Calculated properties

r2SCAN meta-GGA run on NiSi [Pnma], free-standing 0.84 nm thick (001) film, 12 atomic layers, both faces Si-terminated and cut 0.59 Å above the next Ni layer, with 5.9 Cl atoms/nm² adsorbed in an ordered layer on the top face, 300 K, current along [100] (remark: not checked against measurements) finished: ballistic conductance per width (Fermi level shifted by -0.2 eV) = 4.51 G₀/nm, ballistic conductance per width (Fermi level shifted by -0.1 eV) = 4.81 G₀/nm, ballistic conductance per width (Fermi level shifted by +0.1 eV) = 3.87 G₀/nm, ballistic conductance per width (Fermi level shifted by +0.2 eV) = 4.08 G₀/nm
r2SCAN meta-GGA run on Rh [Fm-3m], free-standing 0.88 nm thick (111) film, 4 atomic layers, 300 K, current along [1-21] (remark: not checked against measurements; its moments are unsure) finished: ballistic conductance per width (Fermi level shifted by -0.2 eV) = 22.4 G₀/nm, ballistic conductance per width (Fermi level shifted by -0.1 eV) = 22.0 G₀/nm, ballistic conductance per width (Fermi level shifted by +0.1 eV) = 19.8 G₀/nm, ballistic conductance per width (Fermi level shifted by +0.2 eV) = 19.5 G₀/nm
r2SCAN meta-GGA run on NiAl [Pm-3m], free-standing 0.72 nm thick (100) film, 5 atomic layers, both faces Al-terminated, 300 K, current along [010] (remark: not checked against measurements; a slightly lower magnetic state may exist) finished: ballistic conductance per width (Fermi level shifted by -0.2 eV) = 8.95 G₀/nm, ballistic conductance per width (Fermi level shifted by -0.1 eV) = 9.65 G₀/nm, ballistic conductance per width (Fermi level shifted by +0.1 eV) = 12.0 G₀/nm, ballistic conductance per width (Fermi level shifted by +0.2 eV) = 12.3 G₀/nm
RPBE on rescaled r2SCAN geometries run on Nb [Im-3m, cubic], unsupported 2.35-nm-thick nanosheet with (110) faces, made, conduction along [1-1-1] at 300 K, 10 atomic planes thick (remark: not checked against measurements) finished: ballistic conductance per width = 44.4 G₀/nm, ballistic conductance per cross-sectional area = 1.46 ×10¹⁵ S/m², ratio to the bulk's ballistic conductance per area = 0.793, ratio to the bulk's conductivity (at the same constant relaxation time) = 0.650
PBEsol + non-self-consistent spin-orbit coupling on rescaled r2SCAN geometries run on MoP [P-6m2, hexagonal], unsupported 1.75-nm-thick nanosheet with (0001) faces, made, 11 atomic layers, Mo-terminated on both sides, ordered N adlayer of 5.5 atoms/nm² on the top surface, T = 300 K, transport along [1-100] (remark: not checked against measurements) finished: ballistic conductance per width (Fermi level shifted by -0.2 eV) = 12.0 G₀/nm, ballistic conductance per width (Fermi level shifted by -0.1 eV) = 11.3 G₀/nm, ballistic conductance per width (Fermi level shifted by +0.1 eV) = 10.4 G₀/nm, ballistic conductance per width (Fermi level shifted by +0.2 eV) = 10.4 G₀/nm
RPBE on rescaled r2SCAN geometries run on MoSi2 [I4/mmm, tetragonal], unsupported 1.13-nm-thick nanosheet with (110) faces, made, 5-atomic-layer slab, ordered H adsorption on the top side at a coverage of 5.6 × 10¹⁴ atoms/cm², conduction along [1-10] at 300 K (remark: not checked against measurements) finished: ballistic conductance per width (Fermi level shifted by -0.2 eV) = 6.30 G₀/nm, ballistic conductance per width (Fermi level shifted by -0.1 eV) = 5.01 G₀/nm, ballistic conductance per width (Fermi level shifted by +0.1 eV) = 5.68 G₀/nm, ballistic conductance per width (Fermi level shifted by +0.2 eV) = 6.32 G₀/nm
r2SCAN meta-GGA run on Ir [Fm-3m], free-standing 0.39 nm thick (100) film, 2 atomic layers, 300 K, current along [011] (remark: not checked against measurements; the relaxation wasn't fully converged; magnetic here, unlike the bulk, perhaps spuriously; functionals differ widely on its moments) finished: ballistic conductance per width = 10.1 G₀/nm, ballistic conductance per cross-sectional area = 2.04 ×10¹⁵ S/m², ratio to the bulk's ballistic conductance per area = 1.02, ratio to the bulk's conductivity (at the same constant relaxation time) = 0.752, share of the ballistic conductance in the majority spin channel = 42 %
PBEsol on rescaled r2SCAN geometries run on RuAl [Pm-3m], free-standing 0.21 nm thick (110) film, 1 atomic layer, 300 K, current along [001] (remark: not checked against measurements) finished: ballistic conductance per width = 3.63 G₀/nm, ballistic conductance per cross-sectional area = 1.34 ×10¹⁵ S/m², ratio to the bulk's ballistic conductance per area = 1.04, ratio to the bulk's conductivity (at the same constant relaxation time) = 0.779, share of the ballistic conductance in the majority spin channel = 32 %